DFT results

| Crystal | Symmetry | Case | Method | Result |
|---|---|---|---|---|
| Ti4In3 | P6/mmm | - | DFT (PBEsol) | mean density of states in a window of roughly ±0.2 eV centred on E<sub>F</sub> 0.559 states/eV per atom |
| LaPt<sub>2</sub>Sn | R-3m | fixed LaPt<sub>2</sub>Ga cell | r2SCAN+SOC | mean density of states in a window of roughly ±0.2 eV centred on E<sub>F</sub> 0.524 states/eV per atom; average Fermi velocity 5.958 10⁵ m/s |
| Hf2TiSb | P4/mmm | - | MS1 | mean density of states in a window of roughly ±0.2 eV centred on E<sub>F</sub> 0.710 states/eV per atom; average Fermi velocity 3.413 10⁵ m/s; degree of spin polarisation around E<sub>F</sub> 7.00 %; largest local spin magnetic moment μ<sub>spin</sub> 1.011 μ_B |
| Ta2AuZn | P4/mmm | - | WC | mean density of states in a window of roughly ±0.2 eV centred on E<sub>F</sub> 0.575 states/eV per atom; average Fermi velocity 5.338 10⁵ m/s |
| VIr<sub>2</sub>Zn | P4/mmm | (001) plane strained biaxially by -1% | OFR2 | mean density of states in a window of roughly ±0.2 eV centred on E<sub>F</sub> 0.758 states/eV per atom; average Fermi velocity 4.958 10⁵ m/s; elastic strain energy 2.480 meV/atom; direction-averaged in-plane stress σ<sub>ip</sub> (positive for tension) -2.528 GPa |
| ε-TiO | - | under biaxial strain of -2.4% in the (10-10) plane, other dimensions fixed | DFT (PBEsol) | mean density of states in a window of roughly ±0.2 eV centred on E<sub>F</sub> 0.133 states/eV per atom; elastic strain energy 21.98 meV/atom; direction-averaged in-plane stress σ<sub>ip</sub> (positive for tension) -15.40 GPa |
| AlB<sub>4</sub>P<sub>5</sub> | R3m | - | DFT (PBEsol) | mean density of states in a window of roughly ±0.2 eV centred on E<sub>F</sub> 0.125 states/eV per atom |
| NbTiGeSi<sub>3</sub> | C2 | - | DFT (PBEsol) | mean density of states in a window of roughly ±0.2 eV centred on E<sub>F</sub> 0.260 states/eV per atom; G<sub>VRH</sub> 125.2 GPa; E<sub>VRH</sub> 299.0 GPa; orientationally averaged unscreened plasma frequency 4.172 eV; direction-averaged ρλ 20.71 10⁻¹⁶ Ω m²; Hill-averaged Poisson ratio 0.194 |
| RhGeO<sub>4</sub> | Cmmm | +2% [010] uniaxial strain | DFT (PBEsol) | mean density of states in a window of roughly ±0.2 eV centred on E<sub>F</sub> 0.506 states/eV per atom; elastic strain energy 6.281 meV/atom; σ (uniaxial, tension positive) 9.678 GPa |
| MoCuNi<sub>2</sub> | I4/mmm | fixed MoPtNi<sub>2</sub> cell | DFT (PBEsol) | mean density of states in a window of roughly ±0.2 eV centred on E<sub>F</sub> 1.235 states/eV per atom; average Fermi velocity 1.793 10⁵ m/s; largest local spin magnetic moment μ<sub>spin</sub> 0.000 μ_B; orientationally averaged unscreened plasma frequency 3.284 eV; intraband plasma frequency ω<sub>p</sub> (E ∥ ab) 3.542 eV; direction-averaged ρλ 10.23 10⁻¹⁶ Ω m² |
| ScAuC<sub>2</sub> | Amm2 | fixed ScNiC<sub>2</sub> cell | r2SCAN meta-GGA | mean density of states in a window of roughly ±0.2 eV centred on E<sub>F</sub> 0.224 states/eV per atom; average Fermi velocity 4.576 10⁵ m/s; orientationally averaged unscreened plasma frequency 3.629 eV; direction-averaged ρλ 19.97 10⁻¹⁶ Ω m² |
| Si5C | P3m1 | at 6 GPa | SCAN+rVV10 | mean density of states in a window of roughly ±0.2 eV centred on E<sub>F</sub> 0.101 states/eV per atom |